Simulation summary

XeF₂ adsorbed at the bare (0001) face of α-Al₂O₃ (coverage 0.73 per nm², reacted: split into Xe (on Al) and 2 × F (on Al), 2 Xe-F bonds opened) was studied in rev-vdW-DF2//r2SCAN+rVV10 (remark: not checked against measurements; other products may be lower), where its adsorption energy of the reacted state relative to the gas-phase molecule (negative if exothermic) equals -3.97 eV.
Within HSE06-D3//r2SCAN+rVV10, EtOH adsorbed on bare β-Si3N4(0001) (coverage 0.67 per nm², reacted: split into C2H5O (on Si) and H (on N), 1 O-H bond opened) (remark: not checked against measurements; the surface is metastable, as it has a lower form; other products may be lower) is found to have an adsorption energy of the reacted state relative to the gas-phase molecule (negative if exothermic) of -4.03 eV.
Within vdW-DF2, AlMe2(OiPr) adsorbed on bare Co(0001) (coverage 0.68 per nm², reacted: split into AlC4H10O (on Co) and CH3 (on Co), 1 Al-C bond opened) (remark: the same calculation in r2SCAN+rVV10 missed its lab check; counts from the monomer, though the vapour can be largely dimers; other products may be lower) is found to have an adsorption energy of the reacted state relative to the gas-phase molecule (negative if exothermic) of -0.80 eV.
Within r2SCAN+rVV10, benzaldehyde adsorbed on Si(100)-(2×1), with one H on each dimer atom (coverage 0.85 per nm², reacted: C7H7O (with H from the surface, on Si)) (remark: not checked against measurements; other products may be lower) is found to have an adsorption energy of the reacted state relative to the gas-phase molecule (negative if exothermic) of -1.74 eV.